Computed values

Crystal  Space group  Functional  Average DOS within approximately ±0.2 eV of the Fermi level [states/eV per atom]  Mean carrier speed at the Fermi energy [10⁵ m/s]
rhombohedral TaGe2Sb  No. 160  PBEsol  0.552  3.835